Calculated properties

OH on the 2×1 reconstructed Si(100) surface terminated by one F per dimer atom, coverage 0.85 per nm², reacted: its O on 2 Si, inserted into a surface bond, and in the surface 1 Si-Si bond opened by rev-vdW-DF2//r2SCAN+rVV10 (remark: not checked against measurements; electrons probably enter the slab's conduction band, so it's sensitive to the cell and method; other products may be lower) → reactive adsorption energy from the gas (negative if exothermic) -3.42 eV
amorphous HfO2 with 6.7 OH per nm², reaction HfCl4 → HfCl3* + Cl* at a full inhibitor layer of trimethoxy(propyl)silane (bound by Si(nPr)(OMe)3 + H* → SiC5H13O2* + CH4O; 2.5 per nm²), 1.19 nm² cell by ωB97M-V//r2SCAN+rVV10 (remark: not checked against measurements; in the adsorbed product the ligand only bridges to the surface; one patch of a glass that a learned potential made) → reaction energy (from the separated reactants to the adsorbed products) -1.65 eV
half-monolayer (2×1) phase of O in triply coordinated sites on Mo(110), O atom (bonded to Ru) of intact adsorbed RuO4, adsorbed at an areal density of 0.89/nm² by PBEsol ΔSCF on r2SCAN+rVV10 geometries (remark: its lab check passed, but had no case like this; partly dissociated, with a bond stretched by over 18%; at best metastable, as a reacted form is lower; a bond of the surface opens) → core-level O 1s binding energy (from the Fermi level, calibrated to one measured line) 530.60 eV
amorphous indium gallium oxide with an atomic In:Ga ratio of 1:2, O atom (bonded to 2 Ga; 3.71 Å from the defect) at interstitial H (charge -1; as a hydroxyl; nearest metals In at 2.6 Å, In at 2.7 Å, Ga at 2.9 Å, Ga at 3.0 Å and Ga at 3.2 Å) by LAK on r2SCAN geometries (remark: such values missed their lab check; a learned potential made the glass; metals trap two of the electrons, and in HSE06 such forms are almost never as stable as charge +1; includes a lasting rearrangement of the glass) → quadrupole coupling C_Q of ¹⁷O 5.13 MHz
alpha-quartz SiO2 (P3221), Ga on Si's site next to N on O's site, charge +1, spin 1/2, about C1 symmetry, nucleus: N with 1 O at 1.33 Å, 1 Si at 1.82 Å and 1 Ga at 1.95 Å, part of the defect and with the most spin by HSE06 hybrid DFT → principal ¹⁴N hyperfine value (smallest in size) 2.03 MHz, principal ¹⁴N hyperfine value (middle in size) 4.31 MHz, principal ¹⁴N hyperfine value (largest in size) 110 MHz, core-polarization part of the isotropic ¹⁴N hyperfine coupling -35.5 MHz
pair of neutral Kr and Te atoms in vacuum, lowest-energy state found, μ > 0 for Te(δ+) polarity by scalar-relativistic r2SCAN → dipole moment (0.3 Å apart) -2.94 D, dipole moment (0.35 Å apart) -4.03 D, dipole moment (0.4 Å apart) -2.94 D, dipole moment (0.45 Å apart) 0.09 D, dipole moment (0.5 Å apart) -0.26 D, dipole moment (0.6 Å apart) -2.04 D
amorphous gallium zinc oxide with an atomic Ga:Zn ratio of 1:5, O atom (bonded to 2 Ga and 2 Zn; 3.24 Å from the defect) at an O vacancy (charge +2; the missing O was bonded to 4 Zn; nearest metals Zn at 2.4 Å, Zn at 2.5 Å, Zn at 2.5 Å, Zn at 2.7 Å and Zn at 3.6 Å) by r2SCAN meta-GGA (remark: not checked against measurements; a learned potential made the glass; without the cell's charged background, about 0.2 eV higher per unit of positive charge; with the core hole its sign may differ) → initial-state O 1s binding-energy shift (relative to its element's mean in the defect-free film) 1.00 eV, initial-state O 1s binding-energy shift (relative to the same atom without the defect) 0.29 eV
tetragonal BaNi2As2 (I4/mmm), r2SCAN structure by r2SCAN meta-GGA → ballistic conductance per area (across the (001) plane) 0.310 ×10¹⁵ S/m², ballistic conductance per area (across the (100) plane) 0.751 ×10¹⁵ S/m², ballistic conductance per area (across the (110) plane) 0.747 ×10¹⁵ S/m², ballistic conductance per area (across the (101) plane) 0.728 ×10¹⁵ S/m², ballistic conductance per area (across the (111) plane) 0.734 ×10¹⁵ S/m²